HSE06, on the structure from r2SCAN, of the electrons alone, at long wavelengths predicts that FeBi3O6 [Cmc21] has a linear birefringence of 0.088 and a refractive index of 2.378.